Formula & Theory & Remark & Result \\
\hline
the gas-phase reaction ZnEt2(CO) → ZnEt2 + CO & PBE0-D3(BJ) & a ligand is only loosely held & interatomic distance from zinc to the carbon atom of the leaving ligand in the reactant 3.067 Å; summed Wiberg-Mayer bond order to the departing ligand 0.00; total Bader charge of the departing ligand in the reactant complex 0.01 e; unrelaxed electronic dissociation energy 11 kJ mol⁻¹ \\
the gas-phase reaction ZnMe2 → ZnMe + Me & PBE0-D3(BJ) & - & interatomic distance from zinc to the carbon atom of the leaving ligand in the reactant 1.926 Å; summed Wiberg-Mayer bond order to the departing ligand 0.55; compliance-based force constant of the bond that breaks 230 N/m; total Bader charge of the departing ligand in the reactant complex -0.41 e; unrelaxed electronic dissociation energy 352 kJ mol⁻¹ \\
the gas-phase reaction ZnEt2 → ZnEt + Et & PBE0-D3(BJ) & - & interatomic distance from zinc to the carbon atom of the leaving ligand in the reactant 1.941 Å; summed Wiberg-Mayer bond order to the departing ligand 0.54; compliance-based force constant of the bond that breaks 216 N/m; total Bader charge of the departing ligand in the reactant complex -0.40 e; unrelaxed electronic dissociation energy 316 kJ mol⁻¹ \\
gas-phase reaction Zn(iPr)2 → Zn(iPr) + iPr & PBE0-D3(BJ) & - & interatomic distance from zinc to the carbon atom of the leaving ligand in the reactant 1.955 Å; summed Wiberg-Mayer bond order to the departing ligand 0.52; compliance-based force constant of the bond that breaks 205 N/m; total Bader charge of the departing ligand in the reactant complex -0.39 e; unrelaxed electronic dissociation energy 290 kJ mol⁻¹ \\